Calculated properties

Compound & Symmetry & System & Theory & Result \\
\hline
4H-SiC & - & complex formed by substitutional Al on the Si site and substitutional Al on the Si site, 4H polytype, charge -1, spin 1/2, on the hexagonal site of Si and the hexagonal site of Si, about Cs symmetry, nucleus: C with 2 Si at 1.83 to 1.84 Å and 2 Al at 2.00 Å, with the most spin & hybrid DFT (HSE06) & A$_{iso}$(¹³C) 25.5 MHz; b(¹³C) (where A∥ = a + 2b) 34.9 MHz; spin density integrated over the atom's Voronoi cell 0.354 electrons; s contribution to the site's PAW-sphere spin magnetisation 0.010 electrons; PAW-sphere p spin population of the atom 0.198 electrons \\
C & Fd-3m & B on C's site next to Mg on C's site, charge +1, spin 1, about C3v symmetry, nucleus: C with 4 C at 1.48 to 1.55 Å, 1.48 Å from the atom with the most spin, mean of 3 alike & PBEsol on HSE06 geometries & A$_{iso}$(¹³C) -5.25 MHz; b(¹³C) (where A∥ = a + 2b) 1.01 MHz; spin density integrated over the atom's Voronoi cell 0.008 electrons \\